r2SCAN + Kubo-Greenwood on PBEsol geometries run on NiSi (space group Pnma), randomly placed Mg atoms on Si sites, 3.1 per 100 lattice sites, or 6% of the Si sites, atoms at rest, averaged over directions (remark: over 15% unsure, as the sampled cells differ) finished: residual electrical resistivity = 23.8 micro-ohm cm, specific residual resistivity of the defects ρ_0/c = 7.6 μΩ cm per % of sites
HISS run on α-Al₂O₃ (space group R-3c, rhombohedral), interstitial N, net spin moment: 0 μB for charge +3, 1 μB for charge +2 (remark: the same atoms are lower as another defect; such values missed their lab check) finished: E_em^vert (e⁻ capture, initial q = +3) = 1.04 eV, vertical optical transition energy for hole ionization at q = +3 = 8.40 eV